DFT results

Q: What does Boltzmann equation in r2SCAN give for MgBeSn2P4 (space group No. 82)?
A: The off-diagonal fraction κOD/κL at room temperature (BTE, r2SCAN) is 0.26 %, the ratio of largest to smallest principal lattice thermal conductivity at room temperature from the phonon Boltzmann equation at the r²SCAN level is 1.04, the minimum over directions of the lattice thermal conductivity κl at room temperature from r2SCAN Boltzmann transport is 20.09 W/mK, the average frequency-normalised phonon linewidth at room temperature (Boltzmann transport, r2SCAN) is 0.47 % and the mean phonon thermal conductivity at room temperature calculated with the r2SCAN functional is 20.6 W/mK.

Task: estimate the Boltzmann equation in r2SCAN result for zinc-blende GaAs (space group F-43m).
Answer: off-diagonal fraction κOD/κL at room temperature (BTE, r2SCAN) 0.28 %, ratio of largest to smallest principal lattice thermal conductivity at room temperature from the phonon Boltzmann equation at the r²SCAN level 1.00, minimum over directions of the lattice thermal conductivity κl at room temperature from r2SCAN Boltzmann transport 44.28 W/mK, average frequency-normalised phonon linewidth at room temperature (Boltzmann transport, r2SCAN) 0.47 %, direction-averaged lattice contribution to the thermal conductivity at room temperature from Boltzmann transport theory at the r2SCAN level 44.28 W/mK and mean phonon thermal conductivity κph at room temperature and 20 nm grain size calculated with the r2SCAN functional 7.31 W/mK
As measured, GaAs (F-43m) has a thermal conductivity of 0.46 W/(cm K) (high resistivity).